gallium zinc oxide (amorphous, 1 Ga per 1 Zn), Ga atom (bonded to 4 O; 3.86 Å from the defect) at an O vacancy holding one H (charge -1; as H on metal; the missing O was bonded to 1 Ga and 3 Zn; nearest metals Zn at 1.7 Å, Ga at 1.7 Å, Zn at 1.8 Å, Zn at 2.1 Å and Zn at 3.7 Å) by r2SCAN (remark: such values missed their lab check; a learned potential made the glass; it may ionize in a larger cell; metals trap two of the electrons) => quadrupole coupling C_Q of ⁷¹Ga -18.6 MHz, field-gradient asymmetry η 0.88
W-site-doped 2H-WS₂ (P63/mmc) with an atomic ratio Mo/(W + Mo) of 4.17% (7.7×10²⁰ cm⁻³), bulk layered crystal, periodic array of neutral dopants, at the undoped r2SCAN+rVV10 lattice, no spin-orbit coupling by HSE06 on r2SCAN+rVV10 geometries (remark: not checked against measurements) => dopant scattering potential for electrons (rms matrix element times cell volume, between states 0.66 Å⁻¹ apart and 0.00 eV from the band edge) 11 eV Å³
cubic boron nitride (F4̄3m), oxygen–silicon defect pair (O_N–Si_B), charge +1, spin 1/2, about Cs symmetry, nucleus: B with 4 N at 1.56 to 1.58 Å, 2.44 Å from the atom with the most spin by DD-PBE0 on HSE06 geometries (remark: this charge is never the stable one) => isotropic ¹¹B hyperfine coupling a 4.92 MHz, axial ¹¹B hyperfine coupling b (A∥ = a + 2b) 0.52 MHz, quadrupole coupling eQVzz/h of ¹¹B 0.23 MHz, net spin on the atom (in its Voronoi cell) 0.005 electrons
luzonite-type Ga₃AlAs₄, gold substitutional on aluminum, an ordered alloy by DD-RSH-CAM (remark: spin-orbit coupling matters here, and is left out; less sure for a partly filled d or f shell) => transition level above valence band (-1/-2) 0.85 eV, transition level below conduction band (-1/-2) 1.04 eV
an O vacancy with added N near the interface of amorphous HfO2 on amorphous InGa3Zn2O8, 2.0 Å into the amorphous HfO2 from interface 1 by HSE06 (remark: one site in one model; shallow levels aren't counted; the defect moves or rebonds away from this site; includes a wider rearrangement of the stack; a more oxidized form may be more stable) => stable charge with the Fermi level at the VBM of amorphous InGa3Zn2O8 5 e
amorphous In-Ga-Zn-O (In:Ga:Zn = 2:2:1), O atom (bonded to 2 In and 1 Ga; 3.21 Å from the defect) at interstitial H (charge -1; as a hydroxyl; nearest metals In at 2.6 Å, Ga at 2.7 Å, In at 2.8 Å, Ga at 2.8 Å and In at 2.8 Å) by r2SCAN (remark: such values missed their lab check; a learned potential made the glass; metals trap two of the electrons, and in HSE06 such forms are almost never as stable as charge +1; includes a lasting rearrangement of the glass) => quadrupole coupling C_Q of ¹⁷O 4.17 MHz, field-gradient asymmetry η 0.19
wurtzite ZnO alloyed with Be at 25% of the cation sites, (0001) film at -1% biaxial strain, one quasi-random Zn36Be12O48 cell, uniform polarization reversal through the layered hexagonal structure by PBEsol (remark: the same calculation in r2SCAN+rVV10 missed its lab check; real films switch at far lower fields) => intrinsic coercive field from the path's steepest slope (forward) 33.8 MV/cm, intrinsic coercive field from the path's steepest slope (backward) 35.0 MV/cm
reaction Al(CH3CH(CH2)CH3)2(N(CH3)2)* → Al(CH3CH(CH2)CH3)2* + N(CH3)2* on Al-terminated D023-ZrAl3(110) by harmonic transition-state theory on RPBE//rev-vdW-DF2 => log10 of the forward rate constant in s⁻¹ (200 °C) 7.9, log10 of the forward rate constant in s⁻¹ (300 °C) 8.7, log10 of the forward rate constant in s⁻¹ (400 °C) 9.4, log10 of the backward rate constant in s⁻¹ (300 °C, per site at unit coverages) 4.4, log10 of the reaction probability per collision from the gas (300 °C) -7.9
cubic silicon carbide (F4̄3m), in compression along [111], other stresses relaxed by r2SCAN => transverse strain (perpendicular to the load and to [1-10], at 12% compressive strain) 1.7 %, transverse strain (perpendicular to the load and to [1-10], at 14% compressive strain) 2.1 %, transverse strain (perpendicular to the load and to [1-10], at 16% compressive strain) 2.7 %, transverse strain (perpendicular to the load and to [1-10], at 18% compressive strain) 3.3 %, transverse strain (perpendicular to the load and to [1-10], at 20% compressive strain) 3.9 %, transverse strain (perpendicular to the load and to [1-10], at 22% compressive strain) 4.6 %
amorphous In-Zn oxide (In:Zn = 5:1), O atom (bonded to 3 In; 3.01 Å from the defect) at interstitial H (charge +1; as a hydroxyl; nearest metals In at 2.6 Å, In at 2.8 Å, In at 2.9 Å, In at 2.9 Å and In at 3.1 Å) by r2SCAN (remark: not checked against measurements; a learned potential made the glass; without the cell's charged background, about 0.2 eV higher per unit of positive charge; with the core hole its sign may differ) => initial-state O 1s binding-energy shift (relative to its element's mean in the defect-free film) -0.11 eV, initial-state O 1s binding-energy shift (relative to the same atom without the defect) 0.07 eV
interstitial O near the interface of SiO2 on GaN(1-100), 5.4 Å into the GaN from interface 1, bonded to 4 Ga at charge +2, bonded to 1 Ga + 1 N at charge 0 by r2SCAN (remark: one site in one model; includes a wider rearrangement of the stack; the defect moves or rebonds away from this site; the same calculation in HSE06 missed its lab check) => transition level above valence band of GaN (+2/+1) 0.70 eV, transition level above valence band of GaN (+1/0) 0.89 eV
α-quartz SiO₂(0001) with a geminal silanol density of 9.7 nm⁻², surface O atom (bonded to Si, and to Si of the adsorbate; accepting an H bond from O; 0.2 Å above the adsorbate-free surface's top heavy atom) beside the adsorbed product of the step O-H* + Si2Cl6 → O-Si(SiCl3)Cl2* + HCl (SiCl3 = trichlorosilyl), coverage 0.70 per nm² by r2SCAN on r2SCAN+rVV10 geometries (remark: the product may have lower forms) => Bader charge of O (ground state) -1.62 e, Bader charge of O (with the core hole, counting its charge) -0.93 e
beta-silicon nitride, carbon–vacancy defect pair (C_Si–v_N), on the N site with 3 Si neighbours at a mean 1.74 Å, net spin 0 μB at charge -1 and 1 μB at charge -2, in a metastable form at charge -2 by r2SCAN (remark: this method missed its lab check) => transition level above valence band (-1/-2) 4.72 eV, transition level below conduction band (-1/-2) 0.27 eV
gallium zinc oxide (amorphous, 1 Ga per 2 Zn), O atom (neighbours Ga at 1.88 Å (which has 4 O), Zn at 1.92 Å (4 O), Zn at 2.05 Å (4 O), Zn at 2.18 Å (5 O)), defect-free, quenched sample 1, 1 eV broadening, energy scale calibrated to ZnO's measured peak by r2SCAN with a full core hole (remark: such values missed their lab check; a learned potential made the glass) => onset of the O K-edge absorption (where the cross-section reaches 0.25 Mb) 532.16 eV, centroid of the O K-edge absorption (over 528 to 548 eV) 538.73 eV, peak energy of the O K-edge absorption (1st of 3 peaks) 534.0 eV, peak energy of the O K-edge absorption (2nd of 3 peaks) 537.3 eV, peak energy of the O K-edge absorption (3rd of 3 peaks) 540.0 eV
(Be, Si) co-doped layered hexagonal AlN with 16.7% Be and 16.7% Si on the cation sites, layers held flat, stress-free, one quasi-random Al32Be8Si8N48 cell by r2SCAN+rVV10 (remark: not checked against measurements) => energy relative to the wurtzite phase 307.6 meV per formula unit
silicon, antimony–silicon defect pair (Sb_Si–Siᵢ), net spin 0 μB at charge +3 and 1 μB at charge +2, in a metastable form at charge +2 by DD-r2SCAN (remark: the pair isn't bound at some charges; such values missed their lab check) => vertical emission energy if radiative (electron capture at charge +3) 0.70 eV, vertical photoionization energy (hole release from charge +3) 0.44 eV